Simulation summary

formula; space group; theory; remark; highest zone-center phonon frequency [cm-1]
Cu₂AuAl; Fm3̄m, #225; PET-OMat-S (machine-learned potential); without LO-TO splitting; 225